{"compound": "gas-phase dissociation GeCl3(StBu) → GeCl3 + StBu", "method": "r2SCAN-D4//ωB97X-D3(BJ)", "remark": "not checked against measurements", "0 K bond dissociation energy [eV]": 2.92}
{"compound": "the gas-phase dissociation SnCpMe3 → SnMe3 + Cp", "method": "ωB97M-V//ωB97X-D3(BJ)", "remark": "not checked against measurements", "0 K bond dissociation energy [eV]": 2.44}